Calculated properties

OH-terminated amorphous HfO2 (6.7 OH nm⁻²), reaction Hf(NMe2)4 → HfC8H24N4(H)* (in which the surface's O-H bond parts, with what it took from the surface in brackets; Hf(NMe2)4 = tetrakis(dimethylamido)hafnium) at a full inhibitor layer of butanoic acid (bound by nPrCOOH + OH* → C4H7O2* + H2O; 5.0 per nm²), simulation cell cross-section 1.19 nm² by ωB97M-V//r2SCAN+rVV10 (remark: not checked against measurements; a product has no bond to the surface, and might desorb; a surface atom is drawn up, over an unknown barrier; one patch of a glass that a learned potential made) => ΔE, separated reactants → adsorbed products 2.31 eV
clean TiN(100), reaction Co(CO)3(NO) → Co(CO)2(NO)* + CO*, simulation cell cross-section 1.16 nm² by RPBE//r2SCAN+rVV10 (remark: not checked against measurements; a structure isn't fully relaxed) => reaction energy to the adsorbed products relative to the separated reactants (annealed surface) -0.43 eV